LDA run on Co3Pt5GeSi7 (Pm) (remark: doubtful: it includes the strain energy of another functional's geometry) finished: E_form = -0.68 eV atom⁻¹